PBE+U predicts that RuCr2O6 in P42/mnm has a unit-cell edge length a of 4.582 Å and a lattice parameter c of 9.028 Å.